Computed values

ZrRuFeSn(110) surface (F-43m), 6.7 Å slab by r2SCAN (remark: doubtful) => magnetic moment 0.5 μB/atom
TmFe4Si2 (P42/mnm) by PBEsol => magnetic moment 0.7 μB/atom
Fe2Ir (C2/m), (100) surface, 16.7 Å film by PBEsol => magnetic moment 1.6 μB/atom
Fe2Ni7(0001) surface (P-31m), 6.0 Å slab by r2SCAN => magnetic moment 1.3 μB/atom